Calculated properties

Formula; Symmetry; Method; Formation energy [eV/atom]
SrPdGa3; Cmcm; DFT-r2SCAN; -0.66